- Ba3SrZr2O8 [Amm2, No. 38], uniaxial strain ε = +3% along [001]: GGA-PBE (remark: doubtful) directional harmonic mean hole mass ⟨1/mh*⟩⁻¹ 1.435 mₑ
- CoPdGeSi [Pm, No. 6]: DFT-LDA electronic density of states near the Fermi level (within about 0.2 eV) 0.295 states/eV per atom